DFT results

1. BaSc2O2 in No. 139: r2SCAN energy of formation -2.44 eV per atom
2. La3SnN in No. 44: r2SCAN calculated band gap 0.00 eV
3. ordered Cd0.5Hg0.25Zn0.25Se in No. 8, -0.8% biaxial strain parallel to (001): PBEsol volume 26.6 Å³ per atom
4. Hf2TiN2 in No. 166, +1.12% shear deformation between [0001] and [1-100]: HSE06 (remark: doubtful: the average over energy may be far from the value at the Fermi level itself, and can even change the other way) density of states within about 0.2 eV of the Fermi level 0.270 states/eV per atom